First-principles data

compound	space group	system	theory	remark	γ_surf [J m-2]
WSb2S (110)	C2/m	15.6 Å thick film	r²SCAN	-	0.88
Cd2HgSSe2	Cmc21	(010) surface, 7.4 Å film	r2SCAN+SOC	doubtful: it includes the strain energy of another functional's geometry	0.27
Ti2TaRu3	Cmmm	(010) surface, 6.5 Å film	GAM	doubtful: it includes the strain energy of another functional's geometry	2.77
CaHgO2 (11-20)	P63/mmc	3.6 Å thick film	HSE	-	0.43
LaCoN3 (010)	C2/m	4.0 Å thick film	GGA-PBEsol	-	0.71
NiBiTe (110)	Pmn21	12.7 Å thick film	MACE-MPA-0 (machine-learned potential)	-	0.44
MgSc2N (10-10)	P63/mmc	11.1 Å thick film	HSE	doubtful: it includes the strain energy of another functional's geometry	1.41
Ti2TaRu6Al3 (10-10)	P-3m1	7.4 Å thick film	vdW-DF2	doubtful: it includes the strain energy of another functional's geometry	2.15
lanthanum orthoniobate (010)	Cmc21	14.6 Å thick film	GGA-PBEsol	-	0.70
PtPd8Zn2 (100)	C2/m	20.1 Å thick film	LDA	doubtful: it includes the strain energy of another functional's geometry	2.43
RhAuIn4	P4/mmm	(101) surface, 7.4 Å film	r2SCAN+SOC	doubtful: it includes the strain energy of another functional's geometry	0.82
low-temperature triclinic iridium ditelluride (001)	-	8.5 Å thick film	optB88-vdW	doubtful: it includes the strain energy of another functional's geometry	0.72
CaZrP (100)	P4/nmm	10.3 Å thick film	LDA	doubtful: it includes the strain energy of another functional's geometry	1.42
RhPt2 (001)	I41/amd	5.8 Å thick film	LDA	doubtful: it includes the strain energy of another functional's geometry	2.79
Pb2CdS2Se (010)	P1	4.2 Å thick film	optB88-vdW	doubtful: it includes the strain energy of another functional's geometry	0.40
IrNi3B2 (001)	C2/m	12.0 Å thick film	r²SCAN	-	2.27
SrP2	P21/c	(001) surface, 8.9 Å film	GGA-PBEsol	doubtful: the cells may differ in a second way, such as a distortion that only some of them made, so their differences needn't come from the stated change	0.72
ordered Sr0.2Ca0.8O (010)	C2/m	6.8 Å thick film	rigid-ion Morse (force field)	-	1.35
Sc6Zn5Sn (010)	Cmmm	7.1 Å thick film	LDA	doubtful: it includes the strain energy of another functional's geometry	1.57
Nb2CuC (11-20)	P63/mmc	6.2 Å thick film	HSE	doubtful: it includes the strain energy of another functional's geometry	2.36
ZrPtPd2 (001)	Cmcm	6.9 Å thick film	EAM (force field)	-	1.68
TiV2NiSi2	R-3m	(11-20) surface, 3.7 Å film	r²SCAN	-	1.59
Zr2MnCu	P4/mmm	(110) surface, 4.5 Å film	PBEsol+SOC	doubtful: it includes the strain energy of another functional's geometry	1.83
KNaCdSnS4 (100)	I-4	17.4 Å thick film	SCAN+rVV10	doubtful: it includes the strain energy of another functional's geometry	0.43
Ti3MoSi4 (110)	Cmc21	11.7 Å thick film	r2SCAN+SOC	doubtful: it includes the strain energy of another functional's geometry	2.14
silver aluminum oxide (110)	I-42d	7.0 Å thick film	LDA	doubtful: it includes the strain energy of another functional's geometry	1.59
SrPS4 (010)	P-1	12.7 Å thick film	r2SCAN+rVV10	-	0.29
Sr5CaO6 (010)	C2/m	16.1 Å thick film	HSE	-	1.20
Sc4HfN4	R-3m	(10-11) surface, 11.0 Å film	HSE03	doubtful: it includes the strain energy of another functional's geometry	2.34
Hf3Co2Au3 (10-10)	P-62m	12.0 Å thick film	HSE12s	doubtful: it includes the strain energy of another functional's geometry	2.48
BaPdIn (001)	C2/m	17.1 Å thick film	r²SCAN	-	0.45
Pb3SnSe2Te2 (010)	Cm	8.8 Å thick film	r2SCAN+rVV10+SOC	doubtful: it includes the strain energy of another functional's geometry	0.36